Computed values

compound, symmetry, case, theory, remark, result
Ba2Br5, No. 72, "under biaxial strain of -2.25% in the (001) plane, other dimensions fixed", HSE12s, -, N(E) within ~0.4 eV of EF 0.174 states/eV per atom; elastic strain energy 6.484 meV/atom; average in-plane stress (σxx + σyy)/2 (tensile > 0) -1.494 GPa
YScAl2Ge2, No. 6, -, GGA-PBEsol, -, N(E) within ~0.4 eV of EF 0.328 states/eV per atom; maximum zone-centre vibrational frequency of the computational cell 337.6 cm⁻¹; mixing enthalpy with respect to Cmcm ScAlGe and Cmcm YAlGe 16.00 meV/atom
Ru2CoNi2, No. 12, -, HSEsol, doubtful: the cell isn't fully relaxed, N(E) within ~0.4 eV of EF 0.549 states/eV per atom; spin polarization around the Fermi energy -14.09 %; maximum atom-resolved spin moment 2.063 μB; mixing enthalpy with respect to R-3m Ru2Co3 and R-3m Ru2Ni3 22.07 meV/atom
LaFeCo2, C2/m, -, HSE12, -, N(E) within ~0.4 eV of EF 0.491 states/eV per atom; spin polarization around the Fermi energy -30.18 %; maximum atom-resolved spin moment 3.201 μB
HfMo3SSe5Te2, No. 6, -, r2SCAN+rVV10, -, N(E) within ~0.4 eV of EF 0.303 states/eV per atom; mixing enthalpy with respect to Pm Mo4SSe5Te2 and Pm Hf4SSe5Te2 51.18 meV/atom
Hf3Au6Zn2Ga, No. 71, same cell size and shape as Hf3Rh6Zn2Ga, OFR2, -, N(E) within ~0.4 eV of EF 0.281 states/eV per atom
NbV5Ir2, P-4m2, -, r2SCAN+SOC, -, N(E) within ~0.4 eV of EF 0.749 states/eV per atom; mixing enthalpy with respect to Pm-3n Nb3Ir and Pm-3n V3Ir 40.06 meV/atom
PdPtNi2Te8, No. 12, -, vdW-DF3-opt1, -, N(E) within ~0.4 eV of EF 0.518 states/eV per atom
Ti2Pd, No. 69, -, LAK, -, N(E) within ~0.4 eV of EF 0.666 states/eV per atom
Mg2InBi, P4/mmm, -, LDA (VWN), -, N(E) within ~0.4 eV of EF 0.378 states/eV per atom
Fe2CoSi, I-4m2, -, LDA, -, N(E) within ~0.4 eV of EF 0.673 states/eV per atom; spin polarization around the Fermi energy -5.20 %; maximum atom-resolved spin moment 2.614 μB
BaAlNiGe2, No. 22, -, GGA-PBEsol, -, N(E) within ~0.4 eV of EF 0.362 states/eV per atom; maximum zone-centre vibrational frequency of the computational cell 311.5 cm⁻¹; mixing enthalpy with respect to I4/mmm BaAl2Ge2 and I4/mmm BaNi2Ge2 14.00 meV/atom
SrCaRh3Mg, No. 160, -, rev-vdW-DF2, "doubtful: the average over energy may be far from the value at the Fermi level itself, and can even change the other way", N(E) within ~0.4 eV of EF 0.932 states/eV per atom
Fr2Li2ZnCuPo4, No. 21, -, HSE06, -, N(E) within ~0.4 eV of EF 0.365 states/eV per atom; mixing enthalpy with respect to I-4m2 FrLiZnPo2 and I-4m2 FrLiCuPo2 13.44 meV/atom
La2Y2O, No. 123, -, GGA-PBEsol, -, N(E) within ~0.4 eV of EF 0.983 states/eV per atom; maximum zone-centre vibrational frequency of the computational cell 362.7 cm⁻¹
N2Te3O2, No. 15, -, r2SCAN+D3(BJ), doubtful, N(E) within ~0.4 eV of EF 0.155 states/eV per atom